Ta3Nb4Ir6 in R-3m / PET-OMat-S (machine-learned potential) / single-crystal elastic constant C44: 89.78 GPa / isotropic Poisson ratio (VRH): 0.295 / aggregate compressional wave velocity VP: 5.060 km s⁻¹ / speed of sound (shear waves, polycrystal): 2.727 km s⁻¹ / θD from the mean sound velocity: 354.6 K